DFT results

Task: estimate the r2SCAN with semicore states result for an O atom (bonded to 1 In and 3 Zn at 1.89 to 2.47 Å) in amorphous InGaZnO4 quenched at 3 K/ps (melt-quench model no. 3, without defects) (remark: such values missed their lab check; a learned potential made the glass).
Answer: C_Q (e²qQ/h) of ¹⁷O 2.49 MHz